Computed values

We ran r2SCAN+rVV10 on Si3Ge5 (P-43m) (remark: doubtful: it includes the strain energy of another functional's geometry) and found that its enthalpy of mixing ΔH$_{mix}$ with respect to pure Fd$\bar{3}$m silicon and Fd$\bar{3}$m germanium is 13.31 meV/atom.